## antipolar orthorhombic (Pbca) HfO2 with La on 12.5% of the cation sites and F on 6.25% of the anion sites, stress-free, one quasi-random Hf28La4O60F4 cell
r2SCAN+rVV10 results
effective coordination number of La: 7.0
mean bond length of La: 2.387 Å
effective coordination number of Hf: 6.7
mean bond length of Hf: 2.137 Å
effective coordination number of O: 3.3
mean bond length of O: 2.146 Å

## 4-formula-unit SrTiO$_{3}$ perovskite supercell with 1 La substituted for Sr and 1 N for O, lowest-energy configuration found, zero stress, space group P1
r2SCAN+rVV10 results
remark: not checked against measurements
effective coordination number of La: 10.1
largest displacement of La from its ideal site: 0.12 Å
mean bond length of Ti: 1.961 Å
shortest bond of Ti: 1.897 Å
effective coordination number of Ti: 5.9
largest displacement of Ti from its ideal site: 0.10 Å

## polar orthorhombic (Pca21) Hf0.5Zr0.5O2 with La on 12.5% of the cation sites and W on 6.25% of the cation sites, stress-free, one quasi-random Hf13Zr13La4W2O64 cell
r2SCAN+rVV10 results
effective coordination number of La: 6.8
mean bond length of La: 2.385 Å
effective coordination number of Hf: 6.5
mean bond length of Hf: 2.131 Å
effective coordination number of Zr: 6.4
mean bond length of Zr: 2.143 Å

## antipolar Pbca polymorph of Hf$_{0.5}$Zr$_{0.5}$O$_{2}$ co-substituted with lanthanum (12.5% of metal sites) and germanium (6.25% of metal sites) and compensated by oxygen vacancies (3.12% of oxygen sites), fully relaxed, single Hf$_{13}$Zr$_{13}$La$_{4}$Ge$_{2}$O$_{62}$ SQS
r2SCAN+rVV10 results
effective coordination number of La: 7.2
mean bond length of La: 2.438 Å
effective coordination number of Hf: 6.5
mean bond length of Hf: 2.127 Å
effective coordination number of Zr: 6.4
mean bond length of Zr: 2.139 Å

## La+Nb co-substituted ZrO$_{2}$ with the tetragonal P42/nmc structure (cation-site fractions: 6.25% La, 6.25% Nb), fully relaxed, single Zr$_{28}$La$_{2}$Nb$_{2}$O$_{64}$ SQS
r2SCAN+rVV10 results
effective coordination number of La: 7.9
mean bond length of La: 2.414 Å
effective coordination number of Zr: 6.6
mean bond length of Zr: 2.153 Å
effective coordination number of Nb: 4.3
mean bond length of Nb: 1.918 Å

## ZrO$_{2}$ in the tetragonal P42/nmc structure with La replacing 6.25% of the cations, charge-balanced by vacancies on 1.56% of the O sites, film constrained in plane to the (001) net of the polar phase, biaxially strained by -2%, own lowest-energy orientation, alloy modeled by one Zr$_{30}$La$_{2}$O$_{63}$ SQS
r2SCAN+rVV10 results
effective coordination number of La: 7.2
mean bond length of La: 2.411 Å
effective coordination number of Zr: 6.5
mean bond length of Zr: 2.141 Å
effective coordination number of O: 3.3
mean bond length of O: 2.149 Å

## P42/nmc polymorph of ZrO$_{2}$ with an overall cation-site La occupancy of 12.5%, a compensating O-site vacancy fraction of 3.12% and the dopants ordered to fill contiguous cation planes one at a time, perpendicular to the polar polymorph's c axis, relaxed lattice, Zr$_{28}$La$_{4}$O$_{62}$ simulation cell
r2SCAN+rVV10 results
remark: the tetragonal cell is distorted, and is tetragonal only on average
effective coordination number of La: 7.3
mean bond length of La: 2.437 Å
effective coordination number of Zr: 6.6
mean bond length of Zr: 2.150 Å
effective coordination number of O: 3.3
mean bond length of O: 2.166 Å

## perovskite SrTiO3 with 1 La for Sr and 1 Ga for Ti in 8 formula units, one quasi-random cell, stress-free, space group P1
r2SCAN+rVV10 results
remark: not checked against measurements; its symmetry isn't settled
effective coordination number of La: 11.0
largest displacement of La from its ideal site: 0.08 Å
mean bond length of Ti: 1.949 Å
shortest bond of Ti: 1.907 Å
effective coordination number of Ti: 6
largest displacement of Ti from its ideal site: 0.04 Å

## Pca2_1 HfO$_{2}$:(La,Sc) with 6.25% La and 6.25% Sc on the cation sublattice and 3.12% charge-compensating V_O on the O sublattice, fully relaxed, single Hf$_{28}$La$_{2}$Sc$_{2}$O$_{62}$ SQS
r2SCAN+rVV10 results
effective coordination number of La: 6.3
mean bond length of La: 2.395 Å
effective coordination number of Hf: 6.5
mean bond length of Hf: 2.125 Å
effective coordination number of Sc: 6.8
mean bond length of Sc: 2.165 Å

## polar Pca2₁ phase of HfO$_{2}$ with 6.25 cat.% La and compensating vacancies on 1.56% of O sites, (111) layer biaxially strained by +2%, one Hf$_{30}$La$_{2}$O$_{63}$ quasirandom cell, no configurational averaging
r2SCAN+rVV10 results
effective coordination number of La: 6.5
mean bond length of La: 2.406 Å
effective coordination number of Hf: 6.5
mean bond length of Hf: 2.137 Å
effective coordination number of O: 3.3
mean bond length of O: 2.144 Å

## lanthanum- and molybdenum-doped TiO$_{2}$ anatase (2 La and 1 Mo in place of titanium in 8 formula units), lowest-energy configuration found, zero stress, space group P1
r2SCAN+rVV10 results
remark: not checked against measurements; the anatase cell is probably only metastable; the anatase cell is partly reconstructed
effective coordination number of La: 6.5
largest displacement of La from its ideal site: 0.76 Å
mean bond length of Mo: 1.838 Å
shortest bond of Mo: 1.786 Å
effective coordination number of Mo: 4.9
largest displacement of Mo from its ideal site: 0.87 Å

## La+Ta co-substituted Hf$_{0.5}$Zr$_{0.5}$O$_{2}$ with the tetragonal P42/nmc structure (cation-site fractions: 6.25% La, 6.25% Ta), fully relaxed, single Hf$_{14}$Zr$_{14}$La$_{2}$Ta$_{2}$O$_{64}$ SQS
r2SCAN+rVV10 results
effective coordination number of La: 7.8
mean bond length of La: 2.415 Å
effective coordination number of Hf: 6.5
mean bond length of Hf: 2.130 Å
effective coordination number of Zr: 6.7
mean bond length of Zr: 2.158 Å

## HfO$_{2}$ in the tetragonal P42/nmc structure with La replacing 12.5% of the cations, charge-balanced by vacancies on 3.12% of the O sites, film constrained in plane to the (111) net of the polar phase, biaxially strained by +2%, own lowest-energy orientation, alloy modeled by one Hf$_{28}$La$_{4}$O$_{62}$ SQS
r2SCAN+rVV10 results
remark: the tetragonal cell is distorted, and is tetragonal only on average
effective coordination number of La: 7.5
mean bond length of La: 2.454 Å
effective coordination number of Hf: 6.5
mean bond length of Hf: 2.134 Å
effective coordination number of O: 3.3
mean bond length of O: 2.151 Å

## La-Ta co-doped m-Hf$_{0.5}$Zr$_{0.5}$O$_{2}$ (P21/c), 12.5 cat% La and 12.5 cat% Ta, fully relaxed, single Hf$_{12}$Zr$_{12}$La$_{4}$Ta$_{4}$O$_{64}$ SQS
r2SCAN+rVV10 results
effective coordination number of La: 6.6
mean bond length of La: 2.354 Å
effective coordination number of Hf: 6.7
mean bond length of Hf: 2.137 Å
effective coordination number of Zr: 6.6
mean bond length of Zr: 2.147 Å

## Pca2_1 HfO$_{2}$:(La,Ce) with 6.25% La and 3.12% Ce on the cation sublattice and 1.56% charge-compensating V_O on the O sublattice, fully relaxed, single Hf$_{29}$La$_{2}$CeO$_{63}$ SQS
r2SCAN+rVV10 results
effective coordination number of La: 6.6
mean bond length of La: 2.393 Å
effective coordination number of Hf: 6.6
mean bond length of Hf: 2.131 Å
effective coordination number of Ce: 6.8
mean bond length of Ce: 2.273 Å

## Pca2_1 Hf$_{0.5}$Zr$_{0.5}$O$_{2}$:(La,Gd) with 3.12% La and 3.12% Gd on the cation sublattice and 1.56% charge-compensating V_O on the O sublattice, fully relaxed, single Hf$_{15}$Zr$_{15}$LaGdO$_{63}$ SQS
r2SCAN+rVV10 results
effective coordination number of La: 6.4
mean bond length of La: 2.401 Å
effective coordination number of Hf: 6.7
mean bond length of Hf: 2.130 Å
effective coordination number of Zr: 6.6
mean bond length of Zr: 2.144 Å

## antipolar Pbca polymorph of ZrO$_{2}$ co-substituted with lanthanum (3.12% of metal sites) and aluminum (3.12% of metal sites) and compensated by oxygen vacancies (1.56% of oxygen sites), fully relaxed, single Zr$_{30}$LaAlO$_{63}$ SQS
r2SCAN+rVV10 results
effective coordination number of La: 6.6
mean bond length of La: 2.433 Å
effective coordination number of Zr: 6.7
mean bond length of Zr: 2.145 Å
effective coordination number of Al: 5.6
mean bond length of Al: 1.964 Å

## monoclinic HfO$_{2}$ of space group P21/c doped with La (6.25% of cation sites) and Al (6.25% of cation sites), compensated by vacancies on 3.12% of O sites, fully relaxed, single Hf$_{28}$La$_{2}$Al$_{2}$O$_{62}$ SQS
r2SCAN+rVV10 results
effective coordination number of La: 6.9
mean bond length of La: 2.398 Å
effective coordination number of Hf: 6.5
mean bond length of Hf: 2.121 Å
effective coordination number of Al: 4.6
mean bond length of Al: 1.892 Å

## La+Nb co-substituted HfO$_{2}$ with the tetragonal P42/nmc structure (cation-site fractions: 6.25% La, 6.25% Nb), film constrained in plane to the (001) net of the polar phase, biaxially strained by -2%, own lowest-energy orientation, alloy modeled by one Hf$_{28}$La$_{2}$Nb$_{2}$O$_{64}$ SQS
r2SCAN+rVV10 results
remark: the tetragonal cell is distorted, and is tetragonal only on average
effective coordination number of La: 7.7
mean bond length of La: 2.403 Å
effective coordination number of Hf: 6.4
mean bond length of Hf: 2.117 Å
effective coordination number of Nb: 4.6
mean bond length of Nb: 1.926 Å

## lanthanum–gadolinium co-doped tetragonal ZrO$_{2}$ (P42/nmc), on 6.25% and 6.25% of cation sites respectively, with 3.12% of O sites vacant as compensation, fully relaxed, single Zr$_{28}$La$_{2}$Gd$_{2}$O$_{62}$ SQS
r2SCAN+rVV10 results
effective coordination number of La: 7.8
mean bond length of La: 2.438 Å
effective coordination number of Zr: 6.8
mean bond length of Zr: 2.158 Å
effective coordination number of Gd: 7.5
mean bond length of Gd: 2.359 Å

## antipolar Pbca polymorph of ZrO$_{2}$ co-substituted with lanthanum (3.12% of metal sites) and gadolinium (3.12% of metal sites) and compensated by oxygen vacancies (1.56% of oxygen sites), fully relaxed, single Zr$_{30}$LaGdO$_{63}$ SQS
r2SCAN+rVV10 results
effective coordination number of La: 6.3
mean bond length of La: 2.405 Å
effective coordination number of Zr: 6.7
mean bond length of Zr: 2.147 Å
effective coordination number of Gd: 6.8
mean bond length of Gd: 2.298 Å

## antipolar Pbca polymorph of ZrO$_{2}$ co-substituted with lanthanum (6.25% of metal sites) and aluminum (6.25% of metal sites) and compensated by oxygen vacancies (3.12% of oxygen sites), fully relaxed, single Zr$_{28}$La$_{2}$Al$_{2}$O$_{62}$ SQS
r2SCAN+rVV10 results
effective coordination number of La: 6.8
mean bond length of La: 2.410 Å
effective coordination number of Zr: 6.6
mean bond length of Zr: 2.141 Å
effective coordination number of Al: 5.4
mean bond length of Al: 1.933 Å

## P21/c Hf$_{0.5}$Zr$_{0.5}$O$_{2}$ with 6.25% of the cations replaced by La, charge-balanced by O vacancies at 1.56% site concentration, film constrained in plane to the (111) net of the polar phase, biaxially strained by +3%, own lowest-energy orientation, alloy modeled by one Hf$_{15}$Zr$_{15}$La$_{2}$O$_{63}$ SQS
r2SCAN+rVV10 results
effective coordination number of La: 6.1
mean bond length of La: 2.376 Å
effective coordination number of Hf: 6.6
mean bond length of Hf: 2.130 Å
effective coordination number of Zr: 6.6
mean bond length of Zr: 2.143 Å

## monoclinic Hf$_{0.5}$Zr$_{0.5}$O$_{2}$ of space group P21/c doped with La (6.25% of cation sites) and Ti (3.12% of cation sites), compensated by vacancies on 1.56% of O sites, fully relaxed, single Zr$_{15}$Hf$_{14}$La$_{2}$TiO$_{63}$ SQS
r2SCAN+rVV10 results
effective coordination number of La: 6.6
mean bond length of La: 2.371 Å
effective coordination number of Hf: 6.6
mean bond length of Hf: 2.127 Å
effective coordination number of Zr: 6.6
mean bond length of Zr: 2.141 Å